First-principles data

We ran DFT-r2SCAN on O on As's site in zinc-blende AlAs (F-43m) (charge -1, O relaxed off the site) and found that its distance of the oxygen atom from its nominal lattice position is 0.87 Å.